First-principles data

PdSnS [Pca21] by HSE03 => calculated energy gap 0.25 eV
tetragonal ordered MgSe0.8Te0.2 [I4/mmm, no. 139] by r²SCAN => calculated smallest valence-to-conduction band gap at the same k-point 2.155 eV
cubic perovskite strontium stannate, -1.5% biaxial strain in the (111) plane by GGA-PBEsol (remark: doubtful) => hole effective mass mh* harmonically averaged over directions 1.000 m₀
Pb2CdSnTe4 [R3m], -1% uniaxial strain along [0001] by GGA-PBEsol (remark: doubtful: the gap is so narrow that the bands may be crossed or inverted) => calculated smallest valence-to-conduction band gap at the same k-point 0.449 eV
rhombohedral LiLuS2 (lithium lutetium sulfide) [R-3m, no. 166], -4.5% biaxial strain in the (0001) plane by HSE => CBM effective mass 0.39 m₀
MnRu2Zn [Fm-3m] by SCAN (remark: not the ground state; doubtful) => net spin moment 0.49 μB per atom
monoclinic TaLuN2O [P21/c, no. 14] by r2SCAN0 => calculated smallest valence-to-conduction band gap at the same k-point 4.395 eV
rhombohedral cobalt(III) sulfide (Co2S3) [R-3c, no. 167], on the lattice of Mn2S3 by HSE (remark: doubtful) => calculated smallest valence-to-conduction band gap at the same k-point 1.186 eV
C16H10CdN4O2 [P-1] by rVV10 (remark: without LO-TO splitting) => highest phonon wavenumber at q = 0 (without LO–TO splitting) 3121 cm^-1
Ba3La6CoNi2 [P-31m] by r²SCAN => calculated energy gap 0.00 eV
rhombohedral Al3B2P3As2 [R3m, no. 160] by GGA-PBEsol => calculated smallest valence-to-conduction band gap at the same k-point 0.490 eV
ordered GeSe0.5Te0.5, two-dimensional crystal by LDA => hole effective mass mh* harmonically averaged over directions 0.112 m₀